First-principles data

[DD-RSH-CAM with spin-orbit coupling] zinc zirconium chloride (ZnZrCl6) (space group P-31c, trigonal): calculated difference between the lowest direct and fundamental band gaps (E_dir − Eg) in DD-RSH-CAM = 0.00 eV
[DD-RSH-CAM with spin-orbit coupling] silver magnesium gallium selenide (AgMgGaSe3) (space group Cm, monoclinic): calculated difference between the lowest direct and fundamental band gaps (E_dir − Eg) in DD-RSH-CAM = 0.05 eV
[DD-RSH-CAM with spin-orbit coupling] Ca2CdSeS2 (space group Cmcm, orthorhombic): calculated difference between the lowest direct and fundamental band gaps (E_dir − Eg) in DD-RSH-CAM = 0.48 eV
[DD-RSH-CAM with spin-orbit coupling] Hf2(CN2)N2 (space group P-3m1, trigonal): calculated difference between the lowest direct and fundamental band gaps (E_dir − Eg) in DD-RSH-CAM = 0.31 eV